Computed values

Within transition-state theory on r2SCAN+rVV10, the reaction C2H3O2* + H2O → AcOH + OH* at a full inhibitor layer of acetic acid (bound by AcOH → C2H3O2* + ½ H2; 6.7 per nm²) on bare Cu(111) slab (cell footprint 1.48 nm², gas pressure set to 10 Pa) (remark: this method missed its lab check on layers' densities and losses; includes a rearrangement of the surface; other bonds change too) is found to have a log10 of the net rate per site in s⁻¹ at 150 °C, for this reaction in the absence of competing ones of -1.4, a log10 of the net rate per site in s⁻¹ at 250 °C, for this reaction in the absence of competing ones of -0.1, a log10 of the net rate per site in s⁻¹ at 350 °C, for this reaction in the absence of competing ones of 0.3 and a log10 of the net rate per site in s⁻¹ at 450 °C, for this reaction in the absence of competing ones of 0.4.
The reaction HCOOH → O2CH* + H* (by O-H scission) on bare Ru(0001) slab (cell footprint 1.01 nm², gas pressure set to 10 Pa) was studied in transition-state theory on optB88-vdW//r2SCAN+rVV10 (remark: r2SCAN+rVV10 missed its lab check on sticking probabilities; assumes that the H is carried off; with estimated vibrations), where its log10 of the net rate per site in s⁻¹ at 150 °C, for this reaction in the absence of competing ones equals 4.6, its log10 of the net rate per site in s⁻¹ at 250 °C, for this reaction in the absence of competing ones equals 4.5, its log10 of the net rate per site in s⁻¹ at 350 °C, for this reaction in the absence of competing ones equals 4.5 and its log10 of the net rate per site in s⁻¹ at 450 °C, for this reaction in the absence of competing ones equals 4.4.
Within transition-state theory on optB88-vdW//r2SCAN+rVV10, the reaction Mo(NtBu)2(NMe2)2 → Mo(NtBu)2(NMe2)* + NMe2* (Mo(NtBu)2(NMe2)2 = bis(tert-butylimido)bis(dimethylamido)molybdenum) at a full inhibitor layer of butanethiol (bound by BuSH → C4H9S* + ½ H2; 5.6 per nm²), less one molecule per cell, on bare TiN(100) (1.78 nm² cell, gas at 10 Pa) (remark: not checked against measurements; a surface atom is drawn up, over an unknown barrier; from a constrained structure, not a true saddle; its electronic state is in doubt; the final products' energy is unknown; the reference layer relaxed to a lower form; with estimated vibrations) is found to have a log10 of the net rate per site in s⁻¹ at 150 °C, for this reaction in the absence of competing ones of -62.8, a log10 of the net rate per site in s⁻¹ at 250 °C, for this reaction in the absence of competing ones of -52.2 and a log10 of the net rate per site in s⁻¹ at 350 °C, for this reaction in the absence of competing ones of -45.0.
Within transition-state theory on ωB97M-V//r2SCAN+rVV10, the reaction O-H* + MoF6 → O-MoF5* + HF (with that O pulled off the surface in the product's settled form) on OH-terminated amorphous TiO₂ (4.1 OH nm⁻²) (cell footprint 1.46 nm², gas pressure set to 10 Pa) (remark: r2SCAN+rVV10 missed its lab check on sticking probabilities; a higher saddle may lie on the way; an unconfirmed saddle; one patch of a glass that a learned potential made; with estimated vibrations) is found to have a log10 of the net rate per site in s⁻¹ at 150 °C, for this reaction in the absence of competing ones of 3.4, a log10 of the net rate per site in s⁻¹ at 250 °C, for this reaction in the absence of competing ones of 2.8, a log10 of the net rate per site in s⁻¹ at 350 °C, for this reaction in the absence of competing ones of 2.4 and a log10 of the net rate per site in s⁻¹ at 450 °C, for this reaction in the absence of competing ones of 2.1.
The reaction O-H* + RuO4 → O-RuO3(OH)* on hydroxylated wurtzite ZnO(0001) (5.6 bridging OH/nm²) (cell footprint 1.08 nm², gas pressure set to 10 Pa) was studied in transition-state theory on r2SCAN+rVV10 (remark: this method missed its lab check on sticking probabilities; a higher saddle may lie on the way; includes a rearrangement of the surface; other bonds change too; the path was followed in a higher electronic state; the polar slab has an unscreened field; the product can fall back, so it assumes a further step that takes 1 s), where its log10 of the net rate per site in s⁻¹ at 150 °C, for this reaction in the absence of competing ones equals 0.0, its log10 of the net rate per site in s⁻¹ at 250 °C, for this reaction in the absence of competing ones equals -2.3, its log10 of the net rate per site in s⁻¹ at 350 °C, for this reaction in the absence of competing ones equals -3.9 and its log10 of the net rate per site in s⁻¹ at 450 °C, for this reaction in the absence of competing ones equals -5.1.
The reaction O-H* + Hf(NMe2)4 → O-Hf(NMe2)3* + HNMe2 (Hf(NMe2)4 = tetrakis(dimethylamido)hafnium) at a full inhibitor layer of (diethylamino)trimethylsilane (bound by SiMe3(NEt2) + H* → SiC3H9* + C4H11N; 2.5 per nm²), less one molecule per cell, on OH-terminated amorphous HfO₂ (6.7 OH nm⁻²) (cell footprint 1.19 nm², gas pressure set to 10 Pa) was studied in transition-state theory on rev-vdW-DF2//r2SCAN+rVV10 (remark: not checked against measurements; from a constrained structure, not a true saddle; includes a rearrangement of the surface; one patch of a glass that a learned potential made; the top may be a constrained point on the way into the layer; with estimated vibrations), where its log10 of the net rate per site in s⁻¹ at 150 °C, for this reaction in the absence of competing ones equals 1.0, its log10 of the net rate per site in s⁻¹ at 250 °C, for this reaction in the absence of competing ones equals -0.2 and its log10 of the net rate per site in s⁻¹ at 350 °C, for this reaction in the absence of competing ones equals -1.1.
Within transition-state theory on HSE06-D3(BJ)//r2SCAN+rVV10, the reaction O-[C3H9Si]* + Hf(MeCp)2Me(OMe) → O-Hf(MeCp)2(OMe)* + [C3H9Si]Me (Hf(MeCp)2Me(OMe) = methoxo(methyl)bis(methylcyclopentadienyl)hafnium) at a full inhibitor layer of (dimethylamino)trimethylsilane (bound by SiMe3(NMe2) + H* → SiC3H9* + C2H7N; 2.8 per nm²) on amorphous SiO2 with 4.1 OH per nm² (1.45 nm² cell, gas at 10 Pa) (remark: not checked against measurements; from a constrained structure, not a true saddle; one patch of a glass that a learned potential made; the final products' energy is unknown; the slab has a lower form; with estimated vibrations) is found to have a log10 of the net rate per site in s⁻¹ at 150 °C, for this reaction in the absence of competing ones of -42.2, a log10 of the net rate per site in s⁻¹ at 250 °C, for this reaction in the absence of competing ones of -34.9 and a log10 of the net rate per site in s⁻¹ at 350 °C, for this reaction in the absence of competing ones of -29.9.
The reaction HfCl4 → HfCl3* + Cl* at a full inhibitor layer of tris(dimethylamino)(methyl)silane (bound by SiMe(NMe2)3 → SiC5H15N2* + C2H6N*; 1.3 per nm²), less one molecule per cell, on bare W(110) slab (cell footprint 1.48 nm², gas pressure set to 10 Pa) was studied in transition-state theory on r2SCAN+rVV10 (remark: not checked against measurements; the product can fall back, so it assumes a further step that takes 1 s; with estimated vibrations), where its log10 of the net rate per site in s⁻¹ at 150 °C, for this reaction in the absence of competing ones equals -3.2, its log10 of the net rate per site in s⁻¹ at 250 °C, for this reaction in the absence of competing ones equals -2.5 and its log10 of the net rate per site in s⁻¹ at 350 °C, for this reaction in the absence of competing ones equals -2.0.
The reaction [C7H5O2]* + MoO2Cl2 → Cl* + [C7H5O2]MoO2Cl at a full inhibitor layer of benzoic acid (bound by PhCOOH + NH2* → C7H5O2* + NH3; 4.3 per nm²), less one molecule per cell, on a-Si₃N₄ slab terminated by NH₂ (4.3 nm⁻²) and NH (4.3 nm⁻²) (cell footprint 1.16 nm², gas pressure set to 10 Pa) was studied in transition-state theory on HSE06-D3(BJ)//r2SCAN+rVV10 (remark: not checked against measurements; from a constrained structure, not a true saddle; its edge-sharing tetrahedra may be unusually reactive; one patch of a glass that a learned potential made; the slab has a lower form; the true top may be higher; with estimated vibrations), where its log10 of the net rate per site in s⁻¹ at 250 °C, for this reaction in the absence of competing ones equals -7.5, its log10 of the net rate per site in s⁻¹ at 400 °C, for this reaction in the absence of competing ones equals -5.9 and its log10 of the net rate per site in s⁻¹ at 550 °C, for this reaction in the absence of competing ones equals -4.9.
The reaction HfCp(OMe)3 → Hf(C5H5)(OMe)2* + OMe* (HfCp(OMe)3 = (cyclopentadienyl)trimethoxohafnium) on OH-terminated amorphous Ta₂O₅ (4.7 OH nm⁻²) (cell footprint 1.27 nm², gas pressure set to 10 Pa) was studied in transition-state theory on ωB97M-V//r2SCAN+rVV10 (remark: r2SCAN+rVV10 missed its lab check on sticking probabilities; crowded by its periodic images; includes a rearrangement of the surface; one patch of a glass that a learned potential made; the product can fall back, so it assumes a further step that takes 1 s; the saddle may be that of another motion; the slab has a lower form; with estimated vibrations), where its log10 of the net rate per site in s⁻¹ at 150 °C, for this reaction in the absence of competing ones equals 0.0, its log10 of the net rate per site in s⁻¹ at 250 °C, for this reaction in the absence of competing ones equals 0.2, its log10 of the net rate per site in s⁻¹ at 350 °C, for this reaction in the absence of competing ones equals -1.1 and its log10 of the net rate per site in s⁻¹ at 450 °C, for this reaction in the absence of competing ones equals -3.7.
The reaction OH* + BuPO3H2 → O2P(OH)Bu* + H2O (BuPO3H2 = butylphosphonic acid) on OH-terminated amorphous Al₂O₃ (7.2 OH nm⁻²) (cell footprint 1.11 nm², gas pressure set to 10 Pa) was studied in transition-state theory on r2SCAN+rVV10 (remark: this method missed its lab check on sticking probabilities; no saddle was found; one patch of a glass that a learned potential made; other bonds change too; the path is probably at a poor site; the slab has a lower form; with estimated vibrations), where its log10 of the net rate per site in s⁻¹ at 150 °C, for this reaction in the absence of competing ones equals -8.0, its log10 of the net rate per site in s⁻¹ at 250 °C, for this reaction in the absence of competing ones equals -3.1, its log10 of the net rate per site in s⁻¹ at 350 °C, for this reaction in the absence of competing ones equals 0.1 and its log10 of the net rate per site in s⁻¹ at 450 °C, for this reaction in the absence of competing ones equals 2.2.
Within transition-state theory on rev-vdW-DF2//r2SCAN+rVV10, the reaction [C4H8O]H* + MoO2Cl2 → [C4H8O]MoO2Cl* + HCl at a full inhibitor layer of butanal (bound by butanal + H* → C4H9O*; 3.0 per nm²) on hydroxylated monoclinic ZrO2(-111), with 4.5 bridging OH per nm² (1.33 nm² cell, gas at 10 Pa) (remark: not checked against measurements; with estimated vibrations) is found to have a log10 of the net rate per site in s⁻¹ at 250 °C, for this reaction in the absence of competing ones of 4.2, a log10 of the net rate per site in s⁻¹ at 400 °C, for this reaction in the absence of competing ones of 4.1 and a log10 of the net rate per site in s⁻¹ at 550 °C, for this reaction in the absence of competing ones of 3.5.
The reaction [C2H5O]* + MoO2Cl2 → Cl* + [C2H5O]MoO2Cl at a full inhibitor layer of ethanol (bound by EtOH + OH* → C2H5O* + H2O; 3.4 per nm²), less one molecule per cell, on model native oxide of W: a-WO₃, 4.1 OH nm⁻² (cell footprint 1.46 nm², gas pressure set to 10 Pa) was studied in transition-state theory on optB88-vdW//r2SCAN+rVV10 (remark: not checked against measurements; from a constrained structure, not a true saddle; one patch of a glass that a learned potential made; the true top may be higher; with estimated vibrations), where its log10 of the net rate per site in s⁻¹ at 250 °C, for this reaction in the absence of competing ones equals -3.7, its log10 of the net rate per site in s⁻¹ at 400 °C, for this reaction in the absence of competing ones equals -3.0 and its log10 of the net rate per site in s⁻¹ at 550 °C, for this reaction in the absence of competing ones equals -2.6.
The reaction ZnEt2 → C4H9Zn* + H* (by C-H scission; ZnEt2 = diethylzinc) on bare Mo(110) slab (cell footprint 1.12 nm², gas pressure set to 10 Pa) was studied in transition-state theory on r2SCAN+rVV10 (remark: this method missed its lab check on sticking probabilities; other bonds change too; with estimated vibrations), where its log10 of the net rate per site in s⁻¹ at 150 °C, for this reaction in the absence of competing ones equals 4.4, its log10 of the net rate per site in s⁻¹ at 250 °C, for this reaction in the absence of competing ones equals 4.3, its log10 of the net rate per site in s⁻¹ at 350 °C, for this reaction in the absence of competing ones equals 4.3 and its log10 of the net rate per site in s⁻¹ at 450 °C, for this reaction in the absence of competing ones equals 4.2.
Within transition-state theory on HSE06-D3(BJ)//r2SCAN+rVV10, the reaction Mo(cht)(CO)3 → Mo(cht)(CO)2* + CO (Mo(cht)(CO)3 = tricarbonyl(cycloheptatriene)molybdenum) on Cu native-oxide surrogate, Cu₂O(100) with 5.6 bridging OH per square nanometer (cell footprint 1.43 nm², gas pressure set to 10 Pa) (remark: r2SCAN+rVV10 missed its lab check on sticking probabilities) is found to have a log10 of the net rate per site in s⁻¹ at 150 °C, for this reaction in the absence of competing ones of -8.6, a log10 of the net rate per site in s⁻¹ at 250 °C, for this reaction in the absence of competing ones of -7.3, a log10 of the net rate per site in s⁻¹ at 350 °C, for this reaction in the absence of competing ones of -6.4 and a log10 of the net rate per site in s⁻¹ at 450 °C, for this reaction in the absence of competing ones of -5.7.
Within transition-state theory on HSE06-D3(BJ)//r2SCAN+rVV10, the reaction SiH3Cl → SiH3* + Cl* on bare (100)-oriented Si₀.₅Ge₀.₅ surface reconstructed into a p(2×2) pattern of tilted dimers (cell footprint 1.22 nm², gas pressure set to 10 Pa) (remark: r2SCAN+rVV10 missed its lab check on sticking probabilities; a by-product's leaving isn't counted; a lower path may exist; no saddle was found; one random arrangement of the alloy; the product can fall back, so it assumes a further step that takes 1 s) is found to have a log10 of the net rate per site in s⁻¹ at 150 °C, for this reaction in the absence of competing ones of 4.5, a log10 of the net rate per site in s⁻¹ at 250 °C, for this reaction in the absence of competing ones of 4.4, a log10 of the net rate per site in s⁻¹ at 350 °C, for this reaction in the absence of competing ones of 2.7 and a log10 of the net rate per site in s⁻¹ at 450 °C, for this reaction in the absence of competing ones of 0.9.
Within transition-state theory on optB88-vdW//r2SCAN+rVV10, the reaction Ru(tmm)(CO)3 → Ru(tmm)(CO)2* + CO* (Ru(tmm)(CO)3 = tricarbonyl(trimethylenemethane)ruthenium) at a full inhibitor layer of (dimethylamino)trimethylsilane (bound by SiMe3(NMe2) → SiC5H14N* + ½ H2; 2.0 per nm²), less one molecule per cell, on bare Co(0001) (1.47 nm² cell, gas at 10 Pa) (remark: not checked against measurements; from a constrained structure, not a true saddle; the product can fall back, so it assumes a further step that takes 1 s; with estimated vibrations) is found to have a log10 of the net rate per site in s⁻¹ at 150 °C, for this reaction in the absence of competing ones of 2.1, a log10 of the net rate per site in s⁻¹ at 250 °C, for this reaction in the absence of competing ones of 1.4 and a log10 of the net rate per site in s⁻¹ at 350 °C, for this reaction in the absence of competing ones of 1.0.
Within transition-state theory on optB88-vdW//r2SCAN+rVV10, the reaction RuO4 → RuO3* + O* on bare tetragonal W2N(001), of the β-Mo2N type (1.46 nm² cell, gas at 10 Pa) (remark: r2SCAN+rVV10 missed its lab check on sticking probabilities; a higher saddle may lie on the way; a structure isn't fully relaxed; its electronic state is in doubt; other bonds change too; the product can fall back, so it assumes a further step that takes 1 s; the product is barely a minimum; the saddle may be that of another motion; the slab has a lower form) is found to have a log10 of the net rate per site in s⁻¹ at 150 °C, for this reaction in the absence of competing ones of -9.0, a log10 of the net rate per site in s⁻¹ at 250 °C, for this reaction in the absence of competing ones of -7.1, a log10 of the net rate per site in s⁻¹ at 350 °C, for this reaction in the absence of competing ones of -5.8 and a log10 of the net rate per site in s⁻¹ at 450 °C, for this reaction in the absence of competing ones of -4.8.